According to DFT-r2SCAN, TlPbGeO3F (P-6m2) has an electron band mass of 1.23 m₀. At the PBEsol+D3(BJ) level, KAgO2 (Pmmm) shows an electron band mass of 0.73 m₀. According to DFT-r2SCAN, Na2SrCdSb2 (P-4m2) has an electron band mass of 0.10 m₀. According to DFT-PBEsol, orthorhombic WSnO₄ (+1.2% shear strain between [010] and [001]) has an electron band mass of 1.65 m₀. According to TASK, K2NiF4-type Ba₂SnO₄ has an electron band mass of 0.45 m₀. At the HSE06+D3 level, tetragonal O4 Os1 (#121) (at 4 GPa) shows an electron band mass of 1.58 m₀. At the DFT (LDA) level, rhombohedral Ga1 S1 (#166) (-1.2% uniaxial strain along [11-20]) (remark: doubtful) shows an electron band mass of 0.46 m₀. At the DFT-r2SCAN level, orthorhombic O1 Sn1 (#31) (+1.8% shear strain between [001] and [010]) (remark: doubtful: the differences between the cells may be largely numerical noise or rounding) shows an electron band mass of 0.35 m₀. At the WC level, trigonal Cd1 H6 Sr2 (#164) shows an electron band mass of 0.34 m₀. At the DFT-r2SCAN level, tetragonal N4 Rb2 Ti1 W1 (#82) shows an electron band mass of 0.58 m₀. At the DFT-r2SCAN level, trigonal Al6 As1 N1 P4 (#156) shows an electron band mass of 0.26 m₀. At the LAK level, orthorhombic Cd1 O3 Zn2 (#36) shows an electron band mass of 0.16 m₀. At the DFT-HSE06 level, trigonal Cd5 Mg1 S5 Te1 (#156) shows an electron band mass of 0.17 m₀. According to HLE17, monoclinic Cd5 Hg1 S3 Te3 (#8) (+1.6% biaxial strain in the (001) plane) has an electron band mass of 0.14 m₀. At the DFT-PBEsol level, cubic Ca1 Fe1 H6 Sr1 (#216) shows an electron band mass of 1.02 m₀. According to DFT-PBEsol, monoclinic S3 Se2 Zn5 (#8) has an electron band mass of 0.13 m₀. At the DFT-r2SCAN level, Ir2SbAsS2 (P21) (+6.75% shear strain between [100] and [010]) shows an electron band mass of 0.44 m₀. According to rVV10, C4H6 (C2/m) (-2.25% biaxial strain in the (001) plane) has an electron band mass of 0.68 m₀. At the DFT-r2SCAN level, ZnCN2 (R-3m) shows an electron band mass of 0.67 m₀. According to HLE16, trigonal F2 O6 P2 Si1 (#147) (+0.75% biaxial strain in the (0001) plane) has an electron band mass of 0.90 m₀. At the DFT-PBEsol level, tetragonal Be2 S1 Se1 (#122) (-1% biaxial strain in the (100) plane) (remark: doubtful) shows an electron band mass of 0.35 m₀. At the GLLB-SC level, defect chalcopyrite CdAl₂S₄ (#82) shows an electron band mass of 0.30 m₀. At the TASK level, Cs2InH5 (P4/mmm) (-1% uniaxial strain along [110]) shows an electron band mass of 0.47 m₀. At the DFT-PBEsol level, monoclinic O6 Ta2 Zn1 (#5) (remark: doubtful) shows an electron band mass of 1.02 m₀.